First-principles data

DFT (r2SCAN) gives a Ga atom (bonded to 4 O; 3.38 Å from the defect) at interstitial H (charge -1; as a hydroxyl; nearest metals Ga at 2.4 Å, Zn at 2.5 Å, Zn at 2.6 Å, In at 2.7 Å and In at 2.8 Å) in melt-quenched amorphous InGaZnO4 (quench rate 3 K/ps) (remark: not checked against measurements; a learned potential made the glass; metals trap two of the electrons, and in HSE06 such forms are almost never as stable as charge +1; includes a lasting rearrangement of the glass; without the cell's charged background, about 0.2 eV higher per unit of positive charge; with the core hole its sign may differ) an initial-state Ga 1s binding-energy shift (relative to its element's mean in the defect-free film) of 0.27 eV and an initial-state Ga 1s binding-energy shift (relative to the same atom without the defect) of 0.27 eV.